First-principles data

| crystal | symmetry | functional | result |
|---|---|---|---|
| V3W(PO4)6 | P1 | hybrid DFT (HSE06) | magnitude of the largest V magnetic moment within atomic spheres 0.80 μB |
| LiAc2PtO6 | P21/c | hybrid DFT (HSE06) | magnitude of the largest Pt magnetic moment within atomic spheres 0.38 μB; magnitude of the largest O magnetic moment within atomic spheres 0.10 μB |
| Rb3FeBr5 | Ibam | hybrid DFT (HSE06) | magnitude of the largest Fe magnetic moment within atomic spheres 3.53 μB |
| C32H26CuN8O10 | P-1 | hybrid DFT (HSE06) | magnitude of the largest Cu magnetic moment within atomic spheres 0.74 μB |
| Ca2CrO4 | Pna21 | hybrid DFT (HSE06) | magnitude of the largest Cr magnetic moment within atomic spheres 1.57 μB |
| MnH2I4 | P-1 | hybrid DFT (HSE06) | magnitude of the largest Mn magnetic moment within atomic spheres 4.61 μB |
| Y2Cu2O5 | Pna21 | hybrid DFT (HSE06) | magnitude of the largest Cu magnetic moment within atomic spheres 0.71 μB; magnitude of the largest O magnetic moment within atomic spheres 0.14 μB |
| CsBa2Mn2F11 | I4/mmm | hybrid DFT (HSE06) | magnitude of the largest Mn magnetic moment within atomic spheres 3.29 μB |
| Ag3F8 | P21/c | hybrid DFT (HSE06) | magnitude of the largest Ag magnetic moment within atomic spheres 0.63 μB |
| Sr3Fe2RhO9 | P4/mmm | hybrid DFT (HSE06) | magnitude of the largest Fe magnetic moment within atomic spheres 3.60 μB; magnitude of the largest Rh magnetic moment within atomic spheres 0.78 μB; magnitude of the largest O magnetic moment within atomic spheres 0.23 μB |
| MnSO3 | R-3 | hybrid DFT (HSE06) | magnitude of the largest Mn magnetic moment within atomic spheres 4.28 μB |
| Sr2MnTiO6 | P4/mmm | hybrid DFT (HSE06) | magnitude of the largest Mn magnetic moment within atomic spheres 2.56 μB |
| Zn2CoWO6 | R3 | hybrid DFT (HSE06) | magnitude of the largest Co magnetic moment within atomic spheres 2.61 μB |
| RbCdNiCl6 | C2 | hybrid DFT (HSE06) | magnitude of the largest Ni magnetic moment within atomic spheres 1.07 μB |
| RaLa2Cr2O7 | I4/mmm | hybrid DFT (HSE06) | magnitude of the largest Cr magnetic moment within atomic spheres 2.42 μB |
| Cs2TaCl6 | Fm-3m | hybrid DFT (HSE06) | magnitude of the largest Ta magnetic moment within atomic spheres 0.56 μB |
| Ni2ZrTe3 | P21/m | hybrid DFT (HSE06) | magnitude of the largest Ni magnetic moment within atomic spheres 0.94 μB |
| KHgBe2F8 | C2/m | hybrid DFT (HSE06) | magnitude of the largest Hg magnetic moment within atomic spheres 0.35 μB; magnitude of the largest F magnetic moment within atomic spheres 0.17 μB |
| Nb3WSe8 | Cm | hybrid DFT (HSE06) | magnitude of the largest Nb magnetic moment within atomic spheres 0.56 μB; magnitude of the largest W magnetic moment within atomic spheres 0.24 μB |
| CoO(SO4) | C2/c | hybrid DFT (HSE06) | magnitude of the largest Co magnetic moment within atomic spheres 2.32 μB |
| InW4Se8 | F-43m | hybrid DFT (HSE06) | magnitude of the largest W magnetic moment within atomic spheres 0.18 μB |
| KMo6S8 | R-3 | hybrid DFT (HSE06) | magnitude of the largest Mo magnetic moment within atomic spheres 0.27 μB |
| ZrVO4 | Cmmm | hybrid DFT (HSE06) | magnitude of the largest V magnetic moment within atomic spheres 0.82 μB |
| Fe2Al9Si4O24 | C2/m | hybrid DFT (HSE06) | magnitude of the largest Fe magnetic moment within atomic spheres 3.57 μB; magnitude of the largest O magnetic moment within atomic spheres 0.16 μB |